We ran r²SCAN on N on O's site next to interstitial Cu in alpha-Al2O3 [R-3c] (charge 0) and found that its Bader charge of one Al atom 1.8 Å from the defect center is 2.49 e, its q_Bader(Al) averaged over 2 atoms 2.1 Å from the defect center is 2.50 e, its Bader charge of one O atom 2.3 Å from the defect center is -1.65 e, its q_Bader(O) averaged over 3 atoms 2.4 Å from the defect center is -1.65 e, its Bader charge of one Al atom 2.7 Å from the defect center is 2.51 e and its q_Bader(O) averaged over 2 atoms 2.8 Å from the defect center is -1.69 e.